Calculated properties

r²SCAN gives Zr2VAl3 (10-10) (space group P63/mmc) a work function of 3.72 eV.
r²SCAN predicts that the (20-21) surface of ScCuGe (space group P-62m) has a work function of 4.05 eV.
r²SCAN predicts that ordered ScAs0.5P0.5 (100) (space group I41/amd) has a work function of 4.32 eV.
r²SCAN predicts that NdOs4P12 skutterudite (100) has a work function of 4.60 eV.
r²SCAN gives Ta4NiRuC (100) (space group F-43m) a work function of 3.49 eV.
r²SCAN predicts that WPN (100) (space group Pnma) has a work function of 5.96 eV.
r²SCAN predicts that V3Ni13Zn2 (010) (space group Cmmm) has a work function of 4.64 eV.
r²SCAN gives TaCo4Al3 (100) (space group I4/mmm) a work function of 4.69 eV.
r²SCAN gives NaZr2O2 (01-18) (space group R-3m) a work function of 2.43 eV.
r²SCAN gives Ti12Pt2Au4C9 (0001) (space group P-3m1) a work function of 3.65 eV.
r²SCAN predicts that the (20-1) surface of Y5Ag2 (space group C2/c) has a work function of 3.26 eV.
r²SCAN gives V2W (101) (space group I4/mmm) a work function of 3.92 eV.